Computed values

At the DD-RSH-CAM level, Rh replacing Al in zinc-blende AlP shows a distance from the Rh atom to its nearest neighbour, P (charge -1) of 2.37 Å and a displacement of the Rh atom from the lattice site (charge -1) of 0.02 Å.